DFT results

Compound & Space group & Method & Elastic constant C44 [GPa] & Poisson's ratio (Hill average) & Longitudinal speed of sound in a polycrystal [km/s] & Transverse speed of sound in a polycrystal [km/s] & Elastic Debye temperature [K] \\
\hline
Ta5W4Zn & P4/mmm & SevenNet-l3i5 (machine-learned potential) & 76.68 & 0.385 & 4.301 & 1.863 & 244.1 \\